Task: estimate the PBEsol+DMFT at 600 K with U = 8.6 eV, paramagnetic result for CuSiO3 (Pmma) (u: 8.6, double counting: following, bands: pbesol, kelvin: 600).
Answer: paramagnet's largest lasting local moment along one axis by DMFT 0.80 μB and largest instantaneous local moment along one axis by DMFT 0.93 μB

Q: What does PBEsol+DMFT at 600 K, paramagnetic give for NiAlBO4 (Pnma) (double counting: following, bands: pbesol, kelvin: 600)?
A: The paramagnet's largest lasting local moment along one axis by DMFT is 1.89 μB and the largest instantaneous local moment along one axis by DMFT is 1.92 μB.

Task: estimate the r2SCAN+DMFT at 600 K, paramagnetic result for orthorhombic copper germanate (double counting: following, bands: r2scan, kelvin: 600).
Answer: paramagnet's largest lasting local moment along one axis by DMFT 0.86 μB and largest instantaneous local moment along one axis by DMFT 0.94 μB